Within DFT-PBEsol, the neutral Al vacancy (next to 6 Al, 2 Rh and 6 Ru) in Ru₂RhNiAl₄ (space group Pmm2, #25) (32-atom host supercell, chemical potentials taken from the elemental phases) is found to have a ΔE_f of 4.47 eV. Neutral Cu at an interstitial site in rock-salt rubidium hydride (space group Fm-3m, #225) (32-atom cell, H-rich growth conditions) was studied in DFT-r2SCAN, where its ΔE_f equals 2.07 eV. Within DFT-PBEsol, neutral H at an interstitial site in face-centered cubic titanium (36-atom host supercell, chemical potentials taken from the elemental phases) is found to have a ΔE_f of -0.82 eV. Within DFT-PBE, a neutral Al vacancy (site 2 of 5) in WMoAl10 (space group P312) (36-atom cell, from the pure elements) (remark: doubtful: it includes the strain energy of another functional's geometry) is found to have a ΔE_f of 1.86 eV. A neutral Ge-on-Si antisite in Ge₅Si (space group P3m1, #156) (24-atom cell, Ge-rich growth conditions) was studied in DFT-r2SCAN (remark: doubtful: it includes the strain energy of another functional's geometry), where its ΔE_f equals 0.05 eV. Within DFT-PBEsol, a neutral In-on-Li antisite in InLiO (space group P4/mmm, #123) (24-atom host supercell, chemical potentials taken from the elemental phases) is found to have a ΔE_f of 1.41 eV. A neutral Hf-on-Zr antisite in HfZrTi2N4 (space group Pmmm) (32-atom cell, from the pure elements) was studied in DFT-r2SCAN, where its ΔE_f equals -0.06 eV. The neutral Zr vacancy in polar orthorhombic zirconia (24-atom cell, O-rich growth conditions) was studied in SevenNet-0 (machine-learned potential), where its ΔE_f equals 5.29 eV.